Computed values

r2SCAN+rVV10 predicts that the reaction Ti-O + NH3 → Ti-NH2 + H-O of one molecule with one Ti-O bond in amorphous TiSi2O6 (at one 2.18 Å bond picked for a low product, with the attacked Ti bonded to 6 O, and the leaving O to 3 Ti at angles of 92° and 98° to the bond, in the product) (remark: a learned potential made the glass; other bonds change too) has a Ti–O distance for the scissile bond (attacked to departing atom) of 3.72 angstrom, a Ti–N distance (attacked atom to the molecule's N) of 2.10 angstrom, a N(molecule)–H(transferred) distance of 3.72 angstrom and a distance between the leaving O and the transferred H of 0.97 angstrom.

r2SCAN+rVV10 predicts that the reaction Ti-O + HCl → Ti-Cl + H-O of one molecule with one Ti-O bond in amorphous SrTiO3 (at one 1.8 Å bond picked for a low transition state, with the attacked Ti bonded to 5 O, and the leaving O to 2 Ti and 1 Sr at angles of 95° and 143° to the bond, in the product) (remark: a learned potential made the glass; other bonds change too; the molecule falls apart with no barrier; the attacked bond doesn't fully break) has a Ti–O distance for the scissile bond (attacked to departing atom) of 2.10 angstrom, a Ti–Cl distance (attacked atom to the molecule's Cl) of 2.84 angstrom, a Cl(molecule)–H(transferred) distance of 2.57 angstrom and a distance between the leaving O and the transferred H of 0.98 angstrom.